Q: What does PBEsol on HSE06 geometries give for an O vacancy (charge 0; 3.4 Å into the amorphous SiO2 from the interface; nearest its centre are Si at 1.4 Å, Si at 1.4 Å and O at 2.4 Å) in a stack of SiO2/Si(110) (remark: atoms' shifts narrowly missed their lab check; one small model of the interface)?
A: The initial-state O 1s binding-energy shift caused by the defect (one atom 3.3 Å from the defect's centre) is 0.11 eV, the initial-state O 1s binding-energy shift caused by the defect (one atom 3.5 Å from the defect's centre) is 0.01 eV, the initial-state O 1s binding-energy shift caused by the defect (one atom 3.6 Å from the defect's centre) is -0.04 eV, the initial-state Si 2p binding-energy shift caused by the defect (one atom 3.7 Å from the defect's centre) is -0.03 eV, the initial-state O 1s binding-energy shift caused by the defect (one atom 3.8 Å from the defect's centre) is -0.05 eV and the initial-state Si 2p binding-energy shift caused by the defect (one atom 3.8 Å from the defect's centre) is 0.08 eV.

Task: estimate the PBEsol on HSE06 geometries result for an O vacancy (charge +2; 4.3 Å into the amorphous Al2O3 from the interface; nearest its centre are O at 1.4 Å, Al at 1.9 Å and Al at 2.0 Å) in a stack of Al2O3 on Si(001) (remark: atoms' shifts narrowly missed their lab check; one small model of the interface; includes a wider rearrangement of the stack; an unsure alignment).
Answer: initial-state O 1s binding-energy shift caused by the defect (one atom 1.4 Å from the defect's centre) 0.85 eV, initial-state Al 2p binding-energy shift caused by the defect (one atom 1.9 Å from the defect's centre) 0.82 eV, initial-state Al 2p binding-energy shift caused by the defect (one atom 2.0 Å from the defect's centre) 0.20 eV, initial-state O 1s binding-energy shift caused by the defect (one atom 2.3 Å from the defect's centre) 0.74 eV, initial-state O 1s binding-energy shift caused by the defect (one atom 2.4 Å from the defect's centre) 0.60 eV and initial-state O 1s binding-energy shift caused by the defect (one atom 2.6 Å from the defect's centre) 0.63 eV